Simulation summary

We ran HSE06 hybrid DFT on Au on Si's site next to interstitial C in diamond cubic Si in Fd-3m (charge 0, spin 3/2, about Cs symmetry, nucleus: Si with 1 C at 1.83 Å, 3 Si at 2.32 to 2.50 Å and 1 Au at 2.48 Å, 1.83 Å from the atom with the most spin) (remark: a state with opposed spins is lower; the ground state is unsure; the isotropic part lacks core polarization) and found that its ²⁹Si isotropic hf coupling (A_xx + A_yy + A_zz)/3 is 14.7 MHz and its axial spin-dipolar term b of the ²⁹Si A-tensor (A∥ = a_iso + 2b) is -5.85 MHz.
When an interstitial C atom in beta-Si3N4 (charge +1, spin 1/2, about C1 symmetry, nucleus: Si with 4 N at 1.71 to 1.91 Å, 2.76 Å from the atom with the most spin) is calculated with PBEsol on HSE06 geometries (remark: the isotropic part lacks core polarization), the ²⁹Si isotropic hf coupling (A_xx + A_yy + A_zz)/3 is -61.3 MHz and the axial spin-dipolar term b of the ²⁹Si A-tensor (A∥ = a_iso + 2b) is -3.95 MHz.